Simulation summary

Q: What does PBEsol on HSE06 geometries give for the mean line of the regular Si atoms inside the Si in a stack of SiO<sub>2</sub>/Si(111) (remark: one small model of the interface; the frozen core made Si's shifts 12% too large in test molecules)?
A: The spread (standard deviation) of initial-state 2p core-level shifts among silicon atoms is 0.06 eV.

Q: What does PBEsol on HSE06 geometries give for the mean line of the regular Si atoms inside the Si in a stack of La-incorporated HfO<sub>2</sub>/SiO<sub>2</sub> on Si(001) (remark: one small model of the interface; the frozen core made Si's shifts 12% too large in test molecules)?
A: The spread (standard deviation) of initial-state 2p core-level shifts among silicon atoms is 0.07 eV.

Q: What does PBEsol on HSE06 geometries give for the mean line of the regular Si atoms inside the amorphous SiO2 on the channel's upper face in a stack of HfO<sub>2</sub>/SiO<sub>2</sub> gate stack on Si<sub>0.5</sub>Ge<sub>0.5</sub>(001) biaxially strained to Si (remark: one small model of the interface; the alloy is an ordered stand-in; the frozen core made Si's shifts 12% too large in test molecules)?
A: The spread (standard deviation) of initial-state 2p core-level shifts among silicon atoms is 0.22 eV.

Q: What does PBEsol on r2SCAN geometries give for the mean line of the regular Si atoms 3 to 5.5 Å from the metal in the amorphous SiO2 in a stack of amorphous SiO2 between TiN(001) electrodes with 1.7 more O per nm² (remark: one small model of the interface; the frozen core made Si's shifts 12% too large in test molecules)?
A: The spread (standard deviation) of initial-state 2p core-level shifts among silicon atoms is 0.28 eV.

Task: estimate the PBEsol on HSE06 geometries result for the mean line of the regular Si atoms inside the amorphous SiO2 in a stack of SiO2 on GaN(1-100) (remark: one small model of the interface; the frozen core made Si's shifts 12% too large in test molecules).
Answer: spread (standard deviation) of initial-state 2p core-level shifts among silicon atoms 0.22 eV

Q: What does PBEsol on HSE06 geometries give for the mean line of the regular Si atoms inside the 4H-SiC in a stack of SiO<sub>2</sub> film on (11-20)-oriented 4H-SiC (remark: one small model of the interface; the frozen core made Si's shifts 12% too large in test molecules)?
A: The spread (standard deviation) of initial-state 2p core-level shifts among silicon atoms is 0.04 eV.

Task: estimate the PBEsol on HSE06 geometries result for the mean line of the regular Si atoms inside the amorphous SiO2 in a stack of SiO<sub>2</sub>/Ge(001) (remark: one small model of the interface; the frozen core made Si's shifts 12% too large in test molecules).
Answer: spread (standard deviation) of initial-state 2p core-level shifts among silicon atoms 0.16 eV

Q: What does PBEsol on r2SCAN geometries give for the mean line of the regular Si atoms 3 to 5.5 Å from the metal in the amorphous SiO2 in a stack of amorphous SiO2 between Mo(110) electrodes with 1.8 more O per nm² (remark: one small model of the interface; the stack has a lower, rebuilt form; the frozen core made Si's shifts 12% too large in test molecules)?
A: The spread (standard deviation) of initial-state 2p core-level shifts among silicon atoms is 0.18 eV.

Task: estimate the PBEsol on HSE06 geometries result for the mean line of the regular Si atoms inside the amorphous SiO2 in a stack of all-amorphous Hf<sub>0.5</sub>Zr<sub>0.5</sub>O<sub>2</sub>-on-SiO<sub>2</sub> stack (remark: one small model of the interface; the frozen core made Si's shifts 12% too large in test molecules).
Answer: spread (standard deviation) of initial-state 2p core-level shifts among silicon atoms 0.19 eV

Q: What does PBEsol on HSE06 geometries give for the mean line of the regular Si atoms inside the amorphous SiO2 in a stack of SiO<sub>2</sub> on (001)-oriented Si<sub>0.5</sub>Ge<sub>0.5</sub> strained to match the silicon lattice (remark: one small model of the interface; the alloy is an ordered stand-in; the frozen core made Si's shifts 12% too large in test molecules)?
A: The spread (standard deviation) of initial-state 2p core-level shifts among silicon atoms is 0.23 eV.

Task: estimate the PBEsol on HSE06 geometries result for the mean line of the regular Si atoms inside the amorphous SiO2 on the channel's upper face in a stack of HfO2/SiO2 on Si0.75Ge0.25(001) strained to Si (remark: one small model of the interface; the alloy is an ordered stand-in; the frozen core made Si's shifts 12% too large in test molecules).
Answer: spread (standard deviation) of initial-state 2p core-level shifts among silicon atoms 0.21 eV

Task: estimate the PBEsol on HSE06 geometries result for the mean line of the regular Si atoms inside the Si in a stack of Si<sub>4</sub>O<sub>5</sub>N<sub>2</sub>/Si(001) (remark: one small model of the interface; the frozen core made Si's shifts 12% too large in test molecules).
Answer: spread (standard deviation) of initial-state 2p core-level shifts among silicon atoms 0.12 eV